Calculated properties

| formula | space group | method | result |
|---|---|---|---|
| K2CaPbSb2 | No. 72 | r2SCAN+rVV10 | band centre from the valence band top (filled shells, Sb 5s) -8.82 eV; electrons per atom (filled shells, Sb 5p) 4.3; band centre from the valence band top (filled shells, Sb 5p) -1.99 eV |
| Sr3BiSe4 | No. 139 | r2SCAN+rVV10 | permittivity at 633 nm (ε1) 1.9; permittivity at 633 nm (ε2) 0.25 |